DFT results

Crystal; Symmetry; System; Method; Mean outward NN displacement Δr around the defect [Å]; Displacement d_max of the most displaced host atom [Å]
CoC2N2S2; No. 12; neutral N vacancy, 28-atom supercell; r²SCAN+rVV10; -0.958; 1.058